Simulation summary

Task: estimate the PBEsol ΔSCF on r2SCAN+rVV10 geometries result for a surface Zr atom (bonded to 6 O, and to Cl of the adsorbate; 1.5 Å below the adsorbate-free surface's top heavy atom; one of 2 alike) beside intact adsorbed SiHCl3 on hydroxylated monoclinic ZrO2(-111), with 4.5 bridging OH per nm² (coverage 0.75 per nm²) (remark: its lab check passed, but had no case like this; at best metastable, as a reacted form is lower; a bond of the surface opens; less sure for a transition metal in a compound).
Answer: core-level Zr 3d5/2 binding-energy shift (relative to the substrate's own line) 0.16 eV